## M-phase (P21/c) ZrO2 (001) film with 6 layers of metal ions and vacuum on both sides, unpassivated slab, 2×1 in-plane supercell, 1 Sn in place of Zr per 54 Å², dopants in the outermost cation plane
LDA on r2SCAN+rVV10 geometries results
remark: not checked against measurements
solution energy (taking up rutile SnO2 and giving off monoclinic ZrO2): 0.179 eV per Sn
dopant-induced shift in the vacuum-level step ΔE_vac (dopant side minus far side): 0.26 eV